r2SCAN predicts that substitutional Mo on W sites at the WSi<sub>2</sub>(110)/TiN(111) interface (tetragonal WSi<sub>2</sub>, Ti-terminated TiN) (one solute atom per 0.71 nm², matched at 4:9 surface cells, rotated by 0.2°, TiN strained by 1.2% and 0.4%) (remark: not checked against measurements; an idealized interface, with no sites tried inside the TiN; the conductor would break within itself first) has an energy of segregation to the TiN free surface created by fracture, from a substitutional site in bulk WSi<sub>2</sub> (negative if exothermic) of 3.44 eV.